PBE+D3(BJ) predicts that a 2D sheet of HfSSe (space group P2/m, no. 10) (1 layer) has a cleavage energy of 0.41 J/m².
HSE06 predicts that ordered ScAuSn0.5Ge0.5 (space group P-4m2, no. 115) has a calculated band gap of 0.41 eV.
LDA predicts that a 2D sheet of Sb2Se2Te (space group R3m, no. 160) (3 layers) (remark: doubtful) has an electron affinity of 5.34 eV.
PBEsol predicts that an Al2GaNP2(11-20) slab (space group P3m1, no. 156) (7.3 Å film) has an ionization energy of 5.63 eV.
PBE predicts that the (100) surface of β-Sn (space group I41/amd) (14.8 Å film) has a work function of 4.12 eV. In experiments on it, the work function is 4.4 eV ((100) face).
PBEsol+D3 gives an ordered In0.5Ga0.5P(11-20) slab (space group P3m1, no. 156) (8.0 Å film) an electron affinity of 3.69 eV.
PET-MAD-S 1.6 (machine-learned potential) gives a B3PAsSb(11-20) slab (space group P3m1, no. 156) (5.1 Å film) a surface energy of 1.38 J/m².
PBEsol predicts that a sheet of InGaSeTe (space group R3m) (2 layers) has an electron effective mass of 0.13 electron masses.
rVV10 predicts that a Hf3Ge2(100) slab (space group P4/mbm, no. 127) (3.5 Å film) has a density of states within about 0.2 eV of the Fermi level of 1.466 states/eV per atom.
PET-MAD-S 1.6 (machine-learned potential) gives Zr2Ti2NbN5 (space group C2/m, no. 12) a formation energy of -1.79 eV per atom.
LDA predicts that a 2D sheet of Janus PtSSe (space group P3m1, no. 156) (1 layer) has a calculated band gap of 1.49 eV.
PET-MAD-S 1.6 (machine-learned potential) predicts that Ca3Ag3As2P (space group P-6, no. 174) has a formation energy of -0.89 eV per atom.